As measured, CdCl2 (R-3m) has a density of 4.08 g/cm³. When CdCl₂ (cadmium dichloride) in Ibam is calculated with PBE+D3(BJ), the density ρ is 3.684 g/cm^3, the average nearest-neighbor distance ⟨d_NN⟩ is 2.516 Å, the lattice parameter a is 4.069 Å, the length of lattice vector b is 11.96 Å, the lattice parameter c is 6.795 Å and the mean distance between the cadmium site and the 4 closest atoms is 2.516 Å.

We ran DFT (PBE) on PtNiGe in Amm2 and found that its density ρ is 12.78 g/cm^3, its average nearest-neighbor distance ⟨d_NN⟩ is 2.413 Å, its lattice parameter a is 3.532 Å, its length of lattice vector b is 11.03 Å, its lattice parameter c is 6.532 Å and its d_avg (Pt site to first-shell neighbours) is 2.772 Å.

We ran DFT (PBE) on LaAg₃Si₂ in P6/mmm and found that its density ρ is 7.171 g/cm^3, its average nearest-neighbor distance ⟨d_NN⟩ is 2.769 Å, its lattice parameter a is 5.809 Å, its lattice parameter c is 4.109 Å and its mean distance between the silver site and the 4 closest atoms is 2.652 Å.

When Hg₃SeTe₂ in C222 is calculated with r2SCAN meta-GGA, the density ρ is 8.633 g/cm^3, the average nearest-neighbor distance ⟨d_NN⟩ is 2.804 Å, the lattice parameter a is 4.583 Å, the length of lattice vector b is 7.714 Å, the lattice parameter c is 10.18 Å and the mean distance between the mercury site and the 4 closest atoms is 2.827 Å.

When MnCoAl₂ in P4/mmm is calculated with DFT (PBEsol), the density ρ is 5.921 g/cm^3, the average nearest-neighbor distance ⟨d_NN⟩ is 2.482 Å, the lattice parameter a is 4.075 Å, the lattice parameter c is 2.835 Å and the mean distance between the cobalt site and the 8 closest atoms is 2.482 Å.

We ran r2SCAN meta-GGA on TiNbSi4 in P21/m and found that its density ρ is 4.808 g/cm^3, its average nearest-neighbor distance ⟨d_NN⟩ is 2.500 Å, its lattice parameter a is 7.080 Å, its length of lattice vector b is 3.580 Å, its lattice parameter c is 7.120 Å and its interaxial angle β in the conventional cell is 104.4 °.

We ran DFT (PBEsol) on NbRuCo2 in P4/mmm and found that its density ρ is 10.38 g/cm^3, its average nearest-neighbor distance ⟨d_NN⟩ is 2.600 Å, its lattice parameter a is 3.689 Å, its lattice parameter c is 3.666 Å and its mean distance between the ruthenium site and the 12 closest atoms is 2.603 Å.

We ran DFT (PBE) on SbB₅N₆ in P3m1 and found that its density ρ is 4.878 g/cm^3, its average nearest-neighbor distance ⟨d_NN⟩ is 1.622 Å, its lattice parameter a is 2.674 Å and its lattice parameter c is 14.28 Å.

When BaHfPBi in R3m is calculated with DFT (PBE), the density ρ is 7.962 g/cm^3, the average nearest-neighbor distance ⟨d_NN⟩ is 2.900 Å, the lattice parameter a is 4.109 Å, the lattice parameter c is 23.78 Å and the mean distance between the phosphorus site and the 3 closest atoms is 2.677 Å.

When Si₆O in P-31m is calculated with rev-vdW-DF2, the density ρ is 3.097 g/cm^3, the average nearest-neighbor distance ⟨d_NN⟩ is 2.272 Å, the lattice parameter a is 5.086 Å, the lattice parameter c is 4.416 Å and the d_avg (Si site to first-shell neighbours) is 2.272 Å.

We ran r2SCAN meta-GGA on Hg₂SSe in P3m1 and found that its density ρ is 7.616 g/cm^3, its average nearest-neighbor distance ⟨d_NN⟩ is 2.600 Å, its lattice parameter a is 4.286 Å, its lattice parameter c is 7.021 Å and its mean distance between the mercury site and the 4 closest atoms is 2.628 Å.

We ran DFT (PBEsol) on TaNbCN in Amm2 (initial space group Amm2) and found that its density ρ is 11.59 g/cm^3, its average nearest-neighbor distance ⟨d_NN⟩ is 2.191 Å, its lattice parameter a is 4.415 Å, its length of lattice vector b is 4.414 Å, its lattice parameter c is 13.23 Å and its closest interatomic contact involving niobium is 2.184 Å.

We ran DFT (PBE) on CoFe₇N₂ in P4/mmm and found that its density ρ is 7.365 g/cm^3, its average nearest-neighbor distance ⟨d_NN⟩ is 2.042 Å, its lattice parameter a is 3.775 Å, its lattice parameter c is 7.559 Å and its mean distance between the cobalt site and the 12 closest atoms is 2.653 Å.

We ran DFT (PBEsol) on LiZn in P4/mmm and found that its density ρ is 4.263 g/cm^3 and its average nearest-neighbor distance ⟨d_NN⟩ is 2.636 Å.

We ran DFT (PBEsol) on Li₄MgPbO₄ in C2/m and found that its density ρ is 4.649 g/cm^3, its average nearest-neighbor distance ⟨d_NN⟩ is 1.967 Å, its lattice parameter a is 10.65 Å, its length of lattice vector b is 3.519 Å, its lattice parameter c is 6.439 Å and its interaxial angle β in the conventional cell is 106.9 °.

We ran DFT (PBE) on HfMo₂N₃ in P6₃/mmc and found that its density ρ is 10.70 g/cm^3, its average nearest-neighbor distance ⟨d_NN⟩ is 2.206 Å, its lattice parameter a is 2.922 Å and its lattice parameter c is 17.31 Å.

When Rb₃Bi₂ in C2/c is calculated with DFT (PBEsol), the density ρ is 4.984 g/cm^3, the average nearest-neighbor distance ⟨d_NN⟩ is 3.426 Å, the lattice parameter a is 9.655 Å, the length of lattice vector b is 9.994 Å, the lattice parameter c is 9.674 Å and the interaxial angle β in the conventional cell is 105.7 °.

We ran rev-vdW-DF2 on GaB3N2P2 in P3m1 and found that its density ρ is 2.824 g/cm^3, its average nearest-neighbor distance ⟨d_NN⟩ is 1.780 Å, its lattice parameter a is 3.083 Å, its lattice parameter c is 13.72 Å and its mean distance between the gallium site and the 3 closest atoms is 1.780 Å.

We ran r2SCAN meta-GGA on K4ZnSb2 in C2221 and found that its density ρ is 2.814 g/cm^3, its average nearest-neighbor distance ⟨d_NN⟩ is 3.105 Å, its lattice parameter a is 6.189 Å, its length of lattice vector b is 10.38 Å, its lattice parameter c is 17.09 Å and its d_avg (Sb site to first-shell neighbours) is 2.474 Å.

We ran r2SCAN meta-GGA on Hg₄S₃Se in C2/m and found that its density ρ is 9.292 g/cm^3, its average nearest-neighbor distance ⟨d_NN⟩ is 2.744 Å, its lattice parameter a is 13.10 Å, its length of lattice vector b is 3.935 Å, its lattice parameter c is 6.873 Å and its interaxial angle β in the conventional cell is 99.61 °.

We ran DFT (PBEsol) on Mo₃Co₃Ge₂Si in P-6 and found that its density ρ is 9.133 g/cm^3, its average nearest-neighbor distance ⟨d_NN⟩ is 2.379 Å, its lattice parameter a is 6.020 Å, its lattice parameter c is 3.696 Å and its mean distance between the molybdenum site and the 15 closest atoms is 2.818 Å.

We ran DFT (PBEsol) on YSc₂GaN₄ in Cm and found that its density ρ is 5.473 g/cm^3, its average nearest-neighbor distance ⟨d_NN⟩ is 2.209 Å, its lattice parameter a is 20.68 Å, its length of lattice vector b is 3.207 Å, its lattice parameter c is 5.599 Å and its interaxial angle β in the conventional cell is 95.59 °.

We ran DFT (PBEsol) on Li₂NbTaO₆ in R3 and found that its density ρ is 5.753 g/cm^3, its average nearest-neighbor distance ⟨d_NN⟩ is 1.948 Å, its lattice parameter a is 5.201 Å, its lattice parameter c is 14.19 Å and its mean distance between the tantalum site and the 6 closest atoms is 2.001 Å.

When Sr₂PbTiO₆ in P4/mmm is calculated with r2SCAN meta-GGA, the density ρ is 6.427 g/cm^3, the average nearest-neighbor distance ⟨d_NN⟩ is 2.149 Å, the lattice parameter a is 4.089 Å, the lattice parameter c is 8.135 Å and the mean distance between the lead site and the 6 closest atoms is 2.086 Å.